Task: estimate the PBE0-D3(BJ) result for the gas-phase reaction MoMeF5 → MoF5 + Me.
Answer: reaction enthalpy for bond cleavage at 298 K 106.5 kJ/mol and reaction entropy at 298 K and 1 bar 178 J/(mol K)

Q: What does r²SCAN-D4//PBE0-D3(BJ) give for the gas-phase reaction Mo(acac)3 → Mo(acac)2 + acac (acac: acetylacetonato) (remark: not checked against measurements)?
A: The reaction enthalpy for bond cleavage at 298 K is 404.0 kJ/mol.

Task: estimate the ωB97M-V//PBE0-D3(BJ) result for the gas-phase reaction Sn(hfac)2 → Sn(hfac) + hfac (hfac: hexafluoroacetylacetonato) (remark: not checked against measurements).
Answer: reaction enthalpy for bond cleavage at 298 K 375.7 kJ/mol, reaction free energy at 298 K and 1 bar 313 kJ/mol, reaction free energy at 500 K and 1 bar 267 kJ/mol and reaction free energy at 700 K and 1 bar 222 kJ/mol

Task: estimate the r²SCAN-D4//PBE0-D3(BJ) result for the gas-phase reaction CrF4 → CrF3 + F.
Answer: reaction enthalpy for bond cleavage at 298 K 424.8 kJ/mol

Task: estimate the ωB97M(2)//PBE0-D3(BJ) result for the gas-phase reaction Ta(NMe2)4 → Ta(NMe2)3 + NMe2 (remark: not checked against measurements).
Answer: reaction enthalpy for bond cleavage at 298 K 347.4 kJ/mol

Task: estimate the CCSD(T)//PBE0-D3(BJ) result for the gas-phase reaction IrCp(CO)(py) → IrCp(py) + CO (py: pyridine) (remark: not checked against measurements).
Answer: reaction enthalpy for bond cleavage at 298 K 100.4 kJ/mol

Q: What does r²SCAN-D4//PBE0-D3(BJ) give for the gas-phase reaction Hf(NMe2)3(NEtMe) → Hf(NMe2)2(NEtMe) + NMe2 (remark: not checked against measurements)?
A: The reaction enthalpy for bond cleavage at 298 K is 366.8 kJ/mol.

Task: estimate the PBE0-D3(BJ) result for the gas-phase reaction Mo(C6H6)(CO)3 → Mo(CO)3 + C6H6 (remark: not checked against measurements).
Answer: reaction enthalpy for bond cleavage at 298 K 250.0 kJ/mol and reaction entropy at 298 K and 1 bar 169 J/(mol K)

Q: What does ωB97M-V//PBE0-D3(BJ) give for the gas-phase reaction RuF2 → RuF + F (remark: not checked against measurements; unsure, as CCSD(T) disagrees; spin-orbit coupling is treated only roughly)?
A: The reaction enthalpy for bond cleavage at 298 K is 501.8 kJ/mol, the reaction free energy at 298 K and 1 bar is 463 kJ/mol, the reaction free energy at 500 K and 1 bar is 437 kJ/mol and the reaction free energy at 700 K and 1 bar is 411 kJ/mol.

Q: What does ωB97M-V//PBE0-D3(BJ) give for the gas-phase reaction Si(NMe2)(OMe)3 → Si(OMe)3 + NMe2 (remark: not checked against measurements)?
A: The reaction enthalpy for bond cleavage at 298 K is 435.6 kJ/mol, the reaction free energy at 298 K and 1 bar is 378 kJ/mol, the reaction free energy at 500 K and 1 bar is 338 kJ/mol and the reaction free energy at 700 K and 1 bar is 300 kJ/mol.

Q: What does ωB97M(2)//PBE0-D3(BJ) give for the gas-phase reaction RhCl(PF3)2 → Rh(PF3)2 + Cl (remark: not checked against measurements)?
A: The reaction enthalpy for bond cleavage at 298 K is 370.0 kJ/mol.

Q: What does ωB97M-V//PBE0-D3(BJ) give for the gas-phase reaction CuCp(OH2) → CuCp + H2O (remark: this method missed its lab check)?
A: The reaction enthalpy for bond cleavage at 298 K is 77.7 kJ/mol, the reaction free energy at 298 K and 1 bar is 45 kJ/mol, the reaction free energy at 500 K and 1 bar is 20 kJ/mol and the reaction free energy at 700 K and 1 bar is -5 kJ/mol.